Calculated properties

formula; space group; method; remark; net spin moment [Bohr magnetons per atom]
In2Te5; C2/m; r²SCAN+rVV10; -; 0.00
Cd₂GaBi₅; Cm; DFT (PBEsol); -; 0.00
PtAg₄₀Au₁₅; P1; r2SCAN meta-GGA; -; 0.00
FeAsS (iron arsenide sulfide); P2₁/c; r²SCANh; -; 0.00
La₃Ni₃Ga; Cmcm; r2SCAN meta-GGA; -; 0.00
LiBa2Cu; P63/mmc; vdW-DF-cx; -; 0.00
InAl2N3; Cmc21; HSE06 hybrid DFT; -; 0.00
PrMg₈Zn₄; I4/mmm; r2SCAN meta-GGA; 4f moments left out; 0.00
WB₄ (tungsten tetraboride); P6₃/mmc; r2SCAN meta-GGA; -; 0.00
Fe₄Ga₂O₉; Cc; r²SCAN+U; -; 0.00
Si₂Se; Cmcm; optB86b-vdW; -; 0.00
Zr₈C₄O₃; C2/m; r2SCAN meta-GGA; -; 0.00